Calculated properties

## diamond cubic Si in Fd3̄m, Oᵢ–Cᵢ center, charge +1, spin 1/2, about Cs symmetry, nucleus: Si with 4 Si at 2.32 to 2.36 Å, 3.38 Å from the atom with the most spin, mean of 2 alike
hybrid DFT (HSE06) results
remark: sensitive to the k-mesh; rough, as it's sensitive to the k-mesh; the isotropic part lacks core polarization
A_iso(²⁹Si): -42.4 MHz
²⁹Si dipolar hyperfine coupling T (A∥ = a_iso + 2T): -5.73 MHz